DFT results

With B3LYP-D4/C-PCM, we obtain for the second transition state for In–N bond cleavage in InCl2(H2O)-NHIn(OH)2(H2O) (InN cluster model) by H3PO4 in aqueous solution (3 further explicit waters, etchant at 1 mol/L, a path on which the metal first binds the new group; at this point: In-O forms) an interatomic distance r(In-N) for the bond to the departing group of 2.205 Å, an abs(ν_imag) of 58 1/cm, a length of the forming In–O bond of 2.892 Å and a ∠(incoming group···central atom–leaving group) of 91 deg.